Simulation summary

formula  space group  method  DOS within ~0.2 eV of E_F [states/eV per atom]  near-E_F spin polarization [%]  largest local spin magnetic moment μ_spin [Bohr magnetons]
intermetallic MnCoPd3Ni3  No. 115  DFT-LDA  1.179  -66.43  3.543